Simulation summary

crystal	system	method	remark	ΔE relative to on-surface O [eV]
O occupying an interstitial site under the Si-terminated (011) surface of MnP-structure RhSi	lattice parameters b < a < c, adsorbed O at 5.1 atoms/nm² (4 per cell), the weakest-bound one placed in its lowest-energy site 2.15 to 4.3 Å deep, others left on the surface	RPBE on rescaled rev-vdW-DF2 geometries	the same calculation in rev-vdW-DF2 missed its lab check on pure metals; a host atom moved far off its site; reference state: metastable, as a structure with a displaced host atom lies lower	1.94
subsurface interstitial O under the stepped Rh(211) surface	the most weakly bound atom of an adsorbed layer of 5.6 O atoms/nm² (4 per cell), with the others left on the surface, most stable site 2.15 to 4.3 Å deep	rev-vdW-DF2	this method missed its lab check on pure metals	2.81
interstitial O just below the surface of Mo/Si-terminated tetragonal MoSi2(110)	O coverage 9.3 atoms/nm² (5 per cell), most weakly bound atom at its most stable site 2.15–4.3 Å below the surface, the rest staying adsorbed	r²SCAN+rVV10 on rescaled rev-vdW-DF2 geometries	the same calculation in rev-vdW-DF2 missed its lab check on pure metals	3.28